DFT results

r2SCAN+rVV10 run on BaIn2Bi [Cmcm] finished: quadrupole coupling size (Bi) = 683 MHz, highest NQR line (Bi) = 112 MHz